crystal & symmetry & case & measured & method & calculated band gap [eV] \\
\hline
S1 Se1 Si1 & #12 & (001) biaxial strain, ε = -3% & - & DD-r2SCANH & 4.21 \\
HgTe & F-43m & -2.4% biaxial strain in the (001) plane & unstrained HgTe (F-43m): band gap = 0.0 eV (300 K) & WC & 0.00 \\
ordered In0.5Ga0.25Al0.25Sb0.5P0.5 & #1 & - & - & r2SCAN+SOC & 0.96 \\
Ba2 Hf1 S2 Se2 & #139 & +2.4% biaxial (001) strain at constant perpendicular cell length & - & HSE06 & 1.47 \\